Simulation summary

r²SCAN run on YPaV2O8 in I-4m2 finished: magnitude of m_s(Pa) with SOC = 0.17 μB, total spin magnetization with SOC = 1.98 μB per formula unit
r²SCAN run on Ni2Pt in C2/m finished: unscreened plasma frequency = 6.01 eV, v_F,rms = 3.72 ×10⁵ m/s, ρ_0λ product = 6.60 ×10⁻¹⁶ Ω m², lowest plasma frequency ω_p = 5.77 eV, largest principal plasma frequency = 6.27 eV, ρλ along the most favorable axis = 6.14 ×10⁻¹⁶ Ω m²
r²SCAN run on monoclinic NaSr4Sb3O12 in P21/c, no. 14 finished: formation energy from the elements = -2.4 eV atom⁻¹
r²SCAN run on tetragonal Mn2Ni9Ge in P4/mmm, no. 123 finished: stiffness coefficient c11 = 270 GPa, stiffness coefficient c12 = 155 GPa, stiffness coefficient c13 = 155 GPa, stiffness coefficient c33 = 267 GPa, stiffness coefficient c44 = 134 GPa, stiffness coefficient c66 = 136 GPa
r2SCAN+rVV10 run on monoclinic Au2P2Se6 in C2/m, no. 12 finished: stiffness coefficient c11 = 44.7 GPa, stiffness coefficient c12 = 17.1 GPa, stiffness coefficient c13 = 6.2 GPa, stiffness coefficient c22 = 111 GPa, stiffness coefficient c23 = 17.3 GPa, stiffness coefficient c33 = 29.9 GPa
r²SCAN run on ZnAl in P4/nmm finished: hyperbolic bandwidth = 0.00 eV, interband ε_2 averaged over 800–2500 nm = 72
r2SCAN+SOC run on Ba2Cu2F7 in P-1 finished: Cu orbital moment for magnetization along [1 −0.14 0.65] = 0.025 μB, Cu orbital moment for magnetization along [−0.10 1 −0.21] = 0.025 μB
r2SCAN+U run on K2MnCl2F2 in I4/mmm finished: effective mass of conduction electrons within the a–b plane = 0.51 m_e, electron effective mass along c = 0.46 m_e
r²SCAN run on cubic Rb2AcOsO6 in Fm-3m, no. 225 finished: NN Os–O separation = 1.88 Å, NN Ac–O separation = 2.47 Å, NN Rb–O separation = 3.09 Å
r2SCAN+SOC run on Ti2CrMn5B2 in P4/mbm finished: net spin magnetization = 0.64 T
r2SCAN+rVV10 run on monoclinic Cs3Ce2ScTe6 in C2/m, no. 12 finished: magnitude of m_s(Ce) with SOC = 1.04 μB
r2SCAN+U shifted to the HSE06 gap run on monoclinic BaYCr2O8 in C2, no. 5 finished: refractive index in the long-wavelength limit = 2.04, ion-clamped dielectric constant = 4.17, refractive index n (λ = 589 nm) = 1.08, birefringence in the long-wavelength limit = 0.071, double refraction for 589 nm light = 0.745, direct absorption onset at α = 1 μm⁻¹ = 1.79 eV
r²SCAN run on tetragonal Sc2CrPd9 in P4/mmm, no. 123 (remark: metallic, and in good metals electrons carry most of the heat) finished: ratio of bulk to shear moduli (K/G) = 2.74, v_l = 4.91 km s⁻¹, v_t = 2.44 km s⁻¹, average sound velocity = 2.73 km s⁻¹, θ_D = 327 K, glass limit of κ_lat = 0.88 W/(m·K)
r²SCAN run on Ti2CoIr9 in P4/mmm finished: unscreened plasma frequency = 4.28 eV, v_F,rms = 3.70 ×10⁵ m/s, ρ_0λ product = 11.4 ×10⁻¹⁶ Ω m², lowest plasma frequency ω_p = 3.92 eV, largest principal plasma frequency = 4.45 eV, ρλ along the most favorable axis = 11.0 ×10⁻¹⁶ Ω m²
r2SCAN+rVV10 run on K2SnS2 in P21/c, 119Sn Mössbauer spectrum finished: Sn isomer shift relative to CaSnO3 or SnO2 = 2.63 mm/s, quadrupole splitting (QS) at the Sn site = 1.59 mm/s, principal component of the electric field gradient at the tin site = -18.6 ×10²¹ V/m², EFG asymmetry parameter η at the Sn site = 0.44
HSE run on monoclinic BiSbCl in C2/m, no. 12 finished: calculated minimum direct band gap = 1.07 eV, calculated band gap with SOC = 0.53 eV, calculated smallest direct gap including spin–orbit coupling (SOC) = 0.58 eV